Simulation summary

With r2SCAN+U, we obtain for Sr4NiO5 (No. 12) a volume per atom of 15 Å³/atom. Calculations on YNiBO4 (No. 62) with r2SCAN+U yield a volume per atom of 10 Å³/atom. With DFT (r2SCAN), we obtain for Ga5AlAs6 (No. 185) a volume per atom of 23 Å³/atom. With DFT (r2SCAN), we obtain for Ag3(HSeO4)(SeO4) (No. 9) a volume per atom of 13 Å³/atom. Calculations on V5O6 (No. 151) with DFT (r2SCAN) yield a volume per atom of 10 Å³/atom. Calculations on Au2OsO6 (No. 2) (spin polarisation off) with DFT (r2SCAN) yield a volume per atom of 17 Å³/atom. Calculations on La2GaP3 (No. 62) (spin polarisation off) with r2SCAN+rVV10 yield a volume per atom of 23 Å³/atom. Calculations on Sc4B3Bi (Pcca) with DFT (r2SCAN) yield a volume per atom of 16 Å³/atom. Calculations on MnAu2Sn3 (No. 160) with DFT (r2SCAN) yield a volume per atom of 23 Å³/atom. With DFT (r2SCAN), we obtain for Ba2GeSiP4 (No. 70) a volume per atom of 26 Å³/atom. With DFT (PBEsol), we obtain for Nb3N2 (R-3c) a volume per atom of 12 Å³/atom. With DFT (r2SCAN), we obtain for Hf3O5 (P-1) a volume per atom of 12 Å³/atom. Calculations on AuGeNbO5 (P3) with DFT (r2SCAN) yield a volume per atom of 12 Å³/atom. With DFT (r2SCAN), we obtain for CrIrSi2 (No. 31) a volume per atom of 14 Å³/atom. Calculations on Ca2MgO3 (Pmn21) with DFT (r2SCAN) yield a volume per atom of 13 Å³/atom. Calculations on Li2Cr2B4O9(OH)3 (No. 1) with r2SCAN+U yield a volume per atom of 7 Å³/atom.